Mg1 Th1 Zn4 (P6/mmm) by DFT-r2SCAN → interband ε2 (0.5 eV) 66, interband ε2 (0.75 eV) 64, interband ε2 (1 eV) 43, interband ε2 (1.25 eV) 27, interband ε2 (1.5 eV) 29, interband ε2 (2 eV) 23
Mg5Pt6Ag (Immm) by DFT-r2SCAN → interband ε2 (3 eV) 11, interband ε2 (5 eV) 5.3
Sc2Mg2Zn15 (R-3m) by DFT-r2SCAN → interband ε2 (0.5 eV) 106, interband ε2 (0.75 eV) 58, interband ε2 (1 eV) 37, interband ε2 (1.25 eV) 33, interband ε2 (1.5 eV) 31, interband ε2 (2 eV) 33
Au1 Si2 Sr2 (C2/m) by DFT-r2SCAN → interband ε2 (3 eV) 11, interband ε2 (5 eV) 6.4
Pd8TeSe2 (C2/m) by DFT-r2SCAN → interband ε2 (3 eV) 11, interband ε2 (5 eV) 6.0
Co2 Pd1 Ti5 Zr2 (P4/mbm) by DFT-r2SCAN → interband ε2 (0.5 eV) 92, interband ε2 (0.75 eV) 59, interband ε2 (1 eV) 41, interband ε2 (1.25 eV) 32, interband ε2 (1.5 eV) 28, interband ε2 (2 eV) 24
ordered PdGe0.75Si0.25 (Pm) by DFT-r2SCAN → interband ε2 (0.5 eV) 51, interband ε2 (0.75 eV) 30, interband ε2 (1 eV) 26, interband ε2 (1.25 eV) 21, interband ε2 (1.5 eV) 20, interband ε2 (2 eV) 21
Mg1 Sc1 Zn1 (P-62m) by DFT-r2SCAN → interband ε2 (3 eV) 7.2, interband ε2 (5 eV) 10
Mo1 Ta8 W2 (C2/m) by DFT-r2SCAN → interband ε2 (3 eV) 18, interband ε2 (5 eV) 17
Cu3 Ga2 Sr2 (C2/m) by DFT-r2SCAN → interband ε2 (0.5 eV) 68, interband ε2 (0.75 eV) 49, interband ε2 (1 eV) 36, interband ε2 (1.25 eV) 21, interband ε2 (1.5 eV) 15, interband ε2 (2 eV) 12
MgAu2 (Cmcm) by DFT-r2SCAN → interband ε2 (0.5 eV) 63, interband ε2 (0.75 eV) 26, interband ε2 (1 eV) 18, interband ε2 (1.25 eV) 16, interband ε2 (1.5 eV) 24, interband ε2 (2 eV) 6.5
Ag1 Ba2 I2 S2 (I4/mmm) by r2SCAN+rVV10 → interband ε2 (0.5 eV) 0.00, interband ε2 (0.75 eV) 0.03, interband ε2 (1 eV) 0.87, interband ε2 (1.25 eV) 1.8, interband ε2 (1.5 eV) 2.7, interband ε2 (2 eV) 2.0
In4 Pd5 Ti1 (P4/mmm) by DFT-r2SCAN → interband ε2 (3 eV) 9.6, interband ε2 (5 eV) 8.5
ScMg12 (I4/mmm) by DFT-r2SCAN → interband ε2 (3 eV) 5.6, interband ε2 (5 eV) 0.74
AuZnAl (F-43m) by DFT-r2SCAN → interband ε2 (0.5 eV) 37, interband ε2 (0.75 eV) 32, interband ε2 (1 eV) 26, interband ε2 (1.25 eV) 19, interband ε2 (1.5 eV) 9.5, interband ε2 (2 eV) 3.6
Ba2Pt8As (Amm2) by DFT-r2SCAN → interband ε2 (0.5 eV) 71, interband ε2 (0.75 eV) 50, interband ε2 (1 eV) 42, interband ε2 (1.25 eV) 30, interband ε2 (1.5 eV) 28, interband ε2 (2 eV) 22